DFT-LDA predicts that TiNbSe3Te in P3m1, No. 156 has a density of states within about 0.2 eV of the Fermi level of 0.881 states/eV per atom.
GGA-PBEsol gives Ge3Si3N8 in R3 (-1.2% biaxial strain in the (0001) plane) a strain normal to the (0001) plane of 0.635 %.
GGA-PBEsol predicts that Co2Fe2ZrY in Imm2, No. 44 (remark: doubtful: it includes the strain energy of another functional's geometry) has a formation energy of -0.22 eV/atom.
SCAN gives RuTaC2 in P4/mmm, No. 123 a volume of 10.5 Å³/atom.